DFT results

| compound | theory | shortest distance from Mo to another atom [Å] |
|---|---|---|
| MoO$_{3}$-II | rVV10 | 1.692 |